Computed values

Yb₉Si₁₄Ge in R3, no. 146 by DFT (r2SCAN) → lattice constant a 11.49 Å, lattice constant c 12.42 Å
Hf2ZrIr9 in P4/mmm, Pd substituting for Ir (site 3 of 4), 5.56% Pd by MS-PBEl → density of states within about 0.4 eV of the Fermi level 0.704 states/eV per atom
W₂MoO₈ in Amm2, no. 38, substitutional Nb impurity at the W site (7-fold site), on 1 of 6 sublattice sites by BLYP (remark: doubtful: it includes the strain energy of another functional's geometry) → substitution energy -2.2 eV
Sn₃La₅O in Fmmm, no. 69, substitutional Cl impurity at the O site, on 1 of 4 sublattice sites by hybrid DFT (HSE06) (remark: doubtful: it includes the strain energy of another functional's geometry) → substitution energy 3.5 eV